Computed values

vdW-DF-C09 gives a sheet of P (-1.6% biaxial strain in its plane) an E(ε) − E(0) of 5.780 meV atom⁻¹ and a mean in-plane 2D stress (positive = tensile) of -1.547 N/m.
PBE+U gives Eu₄Au₉Cd₁₃ [P6̄m2] a ΔEf of -0.41 eV atom⁻¹.
LDA gives TaWS₂Se₂ [P6̄m2] (+1.6% strain along [112̄0], no Poisson relaxation) an electronic DOS in a window of about ±0.2 eV centered on the Fermi energy of 0.441 states/eV per atom.
PBE gives InP [P6̄m2] an electronic DOS in a window of about ±0.2 eV centered on the Fermi energy of 0.480 states/eV per atom and an average vF of 8.531 10⁵ m/s.
PBE predicts that TiVO₄ [Pc] has a ΔEf of -2.67 eV atom⁻¹.
PBEsol gives PtAg [P63/mmc] (on the lattice of CoAg) a mean NN distance of 2.667 Å and a mean bond length between the Pt site and its 12 nearest neighbours of 2.689 Å.
optB88-vdW gives WMo₂ReS₈ [Cm] (uniaxially strained by -1.5% along [010]) an electronic DOS in a window of about ±0.4 eV centered on the Fermi energy of 0.229 states/eV per atom.
PW91 gives a sheet of TiSnSe4 an electronic DOS in a window of about ±0.2 eV centered on the Fermi energy of 0.203 states/eV per atom.